DFT results

1. hexagonal Pd-Zn compound PdZn5 (space group P-62m, No. 189), neutral zinc vacancy (VZn) (next to 2 Pd and 10 Zn), 36-atom host supercell, Pd-rich regime: MACE-MPA-0 (machine-learned potential) E_f 0.28 eV
2. hexagonal titanium niobium tungsten nitride TiNbWN3 (space group P-6, No. 174), neutral tungsten antisite on the titanium site (WTi), supercell size: 36 atoms, reference: pure elements: BEEF-vdW (remark: doubtful: it includes the strain energy of another functional's geometry) E_f 3.00 eV
3. tetragonal Ti-Mn-Pt compound TiMn2Pt (space group P4/mmm, No. 123), zirconium-for-titanium substitution (ZrTi), 1 of 8 replaced: r²SCAN DOS near EF (about ±0.4 eV) 0.884 states/eV per atom, net μ_spin per cell 0.001 Bohr magnetons, largest local magnetic moment (spin contribution) 3.807 Bohr magnetons
4. Ba2MnO4 (space group I4/mmm), Pb substituting for Ba, 1 in 10: HSE (remark: not the ground state) DOS near EF (about ±0.4 eV) 0.068 states/eV per atom, spin polarization P close to the Fermi level 19.71 %, net μ_spin per cell 15 Bohr magnetons, largest local magnetic moment (spin contribution) 2.731 Bohr magnetons
5. monoclinic In2AlTeSe2 (space group Cm, No. 8): r2SCAN+D4 (remark: doubtful: it includes the strain energy of another functional's geometry) enthalpy of formation -0.60 eV atom⁻¹
6. BaO (space group P63/mmc), (10-10) surface, 15.6 Å film: r²SCAN valence band maximum below the vacuum level 2.90 eV [measured: BaO (Fm-3m): ionisation energy 5 eV (photoemission threshold)]
7. ReO3-type WO3, cadmium-for-tungsten substitution (CdW), 1 of 8 replaced: r²SCAN (remark: doubtful) calculated maximum gap around the Fermi energy 0.514 eV [measured: undoped WO3 (phase not stated): band gap 2.8 eV (orthorhombic)]
8. SrAg2BiF8 (space group P-1), neutral F vacancy (next to 1 Ag), 36-atom cell: r²SCAN mean outward NN displacement Δr around the defect 0.097 Å, maximum host-atom displacement 0.544 Å
9. Hf-Ni-Zn-In compound Hf2Ni4ZnIn, thin film exposing the (10-10) face, t ≈ 7 Å, outermost Ni atoms replaced with Pt: GGA-PBEsol work function 4.59 eV
10. tetragonal Pt-Ni compound PtNi2(001) surface (space group I4_1/amd, No. 141), 5.5-Å-thick slab: PBEsol+SOC DOS near EF (about ±0.2 eV) 1.630 states/eV per atom, largest local magnetic moment (spin contribution) 0.741 Bohr magnetons, magnitude of the largest atomic orbital magnetic moment 0.092 Bohr magnetons
11. tetragonal barium strontium calcium oxide Ba2SrCaO4 (space group P4/mmm, No. 123): SCAN+rVV10 electron band mass 0.52 m_e
12. CaZnSn (space group F-43m), neutral Sn vacancy, 24-atom cell: GGA-PBEsol DOS near EF (about ±0.4 eV) 0.222 states/eV per atom
13. Al5P2As3 (space group C2): GGA-PBEsol enthalpy of formation -0.49 eV atom⁻¹
14. CsCaMnCl6 (space group C2): GGA-PBEsol (remark: doubtful) calculated maximum gap around the Fermi energy 1.102 eV
15. orthorhombic Sr2HgAsSb (space group Cmc2_1, No. 36): MACE-MPA-0 (machine-learned potential) (remark: without LO-TO splitting) highest phonon wavenumber at q = 0 (without LO–TO splitting) 150 1/cm
16. monoclinic Na4Zn2FeCuF12 (space group Cm, No. 8): SevenNet-0 (machine-learned potential) (remark: doubtful: the cell and its end members may not have kept one structure) energy of mixing ΔE_mix (reference states: Na2ZnFeF6 and Na2ZnCuF6, both in space group Amm2) -3.015 meV/atom